DFT results

* Al7Au3Gd (R-3c, rhombohedral): r2SCAN meta-GGA DOS at E_F 0.18 per eV per atom
* Np2AcRb3Te6 (C2/m, monoclinic): r2SCAN+rVV10 saturation magnetization 0.19 T
* GaIn3IrSr (Pmma, orthorhombic): r2SCAN meta-GGA intraband plasma frequency 3.23 eV, square root of the mean-square Fermi velocity 6.90 ×10⁵ m/s, resistivity–mean free path product (ρλ) 34.3 ×10⁻¹⁶ Ω m², lowest free-carrier plasma energy 2.10 eV, largest principal plasma frequency 4.42 eV, product of resistivity and electron mean free path along the most favourable axis 19.5 ×10⁻¹⁶ Ω m²
* MoWTeSeS2 (P3m1, trigonal): r2SCAN+rVV10 optical dielectric constant (real part, 633 nm) 18, ε″(633 nm) 8.1